compound & system & functional & remark & minimum He ion energy to give the threshold recoil [eV] & minimum Ne ion energy to give the threshold recoil [eV] & minimum Ar ion energy to give the threshold recoil [eV] & minimum Kr ion energy to give the threshold recoil [eV] & minimum Xe ion energy to give the threshold recoil [eV] & minimum electron energy to give the threshold recoil [keV] \\
\hline
Si(110), with one H on each top Si atom, then modified (added HF: 0.8 per nm²) & recoil ejection of F from the surface, kick along the outward normal to the F atom, which has 1 F-Si bond to the surface and is outermost, 1.25 nm² cell at 0 K & r2SCAN molecular dynamics & this method missed its lab check on differences between elements' cohesive energies; from the kinematics of one elastic head-on hit from behind, so not a sputtering threshold & 12.3 & 7.06 & 8.08 & 11.7 & 16.0 & 57.8 \\